First-principles data

Within DFT (PBEsol), MoCrGe4 in F222 is found to have a shear modulus of elasticity of 71 GPa and a tensile modulus of 186 GPa.

Within r²SCAN+rVV10, BiAs in R-3m is found to have a shear modulus of elasticity of 21 GPa and a tensile modulus of 53 GPa.

Ba10Ni5O17 in Immm was studied in r2SCAN meta-GGA, where its shear modulus of elasticity equals 43 GPa and its tensile modulus equals 110 GPa.

Within r2SCAN meta-GGA, Cr6Ga2GeCN2 in Cmcm is found to have a shear modulus of elasticity of 103 GPa and a tensile modulus of 252 GPa.

Within r²SCAN+U, Sr3MnTc2O9 in C2/c is found to have a shear modulus of elasticity of 72 GPa and a tensile modulus of 189 GPa.

Within r2SCAN meta-GGA, Zr5Co5Bi3 in R3m is found to have a shear modulus of elasticity of 55 GPa and a tensile modulus of 144 GPa.

Within r2SCAN meta-GGA, LaNb2O6 in Pnma is found to have a shear modulus of elasticity of 79 GPa and a tensile modulus of 205 GPa.

Within r2SCAN meta-GGA, Fe4Rh3Ir9 in Pm-3n is found to have a shear modulus of elasticity of 156 GPa and a tensile modulus of 396 GPa.

Within r2SCAN meta-GGA, K2CoO3 in Cmcm is found to have a shear modulus of elasticity of 28 GPa and a tensile modulus of 73 GPa.

Within r²SCAN+D4, Li2AgBi in Pnma is found to have a shear modulus of elasticity of 24 GPa and a tensile modulus of 59 GPa.

Within r²SCAN+rVV10, V2MoO8 in P-1 is found to have a shear modulus of elasticity of 32 GPa and a tensile modulus of 77 GPa.

Within r2SCAN meta-GGA, Co5Al4 in I4/mmm is found to have a shear modulus of elasticity of 104 GPa and a tensile modulus of 260 GPa.

Ti4O in Cmce was studied in r2SCAN meta-GGA, where its shear modulus of elasticity equals 61.7 GPa and its tensile modulus equals 163 GPa.

fcc Rh was studied in r2SCAN meta-GGA, where its shear modulus of elasticity equals 163 GPa and its tensile modulus equals 411 GPa. Experiment gives it a shear modulus of 147 GPa (fcc) and a Young's modulus of 372 GPa (298 K).

PdAs2O6 in P-31m was studied in r2SCAN meta-GGA, where its shear modulus of elasticity equals 86 GPa and its tensile modulus equals 220 GPa.

MgS in P-43m was studied in r2SCAN meta-GGA, where its shear modulus of elasticity equals 18 GPa and its tensile modulus equals 44 GPa.

ZrSnS3 in Pnma was studied in r2SCAN meta-GGA, where its shear modulus of elasticity equals 16 GPa and its tensile modulus equals 40 GPa.

Mn7Se8 in P-4m2 was studied in r2SCAN meta-GGA, where its shear modulus of elasticity equals 8 GPa and its tensile modulus equals 21 GPa.

Within DFT (PBEsol), Sc2VN3 in Immm is found to have a shear modulus of elasticity of 174 GPa and a tensile modulus of 417 GPa.

FeV(BO3)2 in P2/c was studied in r²SCAN+U, where its shear modulus of elasticity equals 101 GPa and its tensile modulus equals 258 GPa.

LiCuIn2Te4 in P222_1 was studied in r²SCAN+rVV10, where its shear modulus of elasticity equals 16 GPa and its tensile modulus equals 42 GPa.

Within r2SCAN meta-GGA, K3Mg3Mn2Zn7P9 in Cm is found to have a shear modulus of elasticity of 35 GPa and a tensile modulus of 86 GPa.

Within r²SCAN+U+rVV10, CuHgO2 in C2/m is found to have a shear modulus of elasticity of 18 GPa and a tensile modulus of 48 GPa.

PbSnS3 in Pnma was studied in r²SCAN+rVV10, where its shear modulus of elasticity equals 23 GPa and its tensile modulus equals 57 GPa.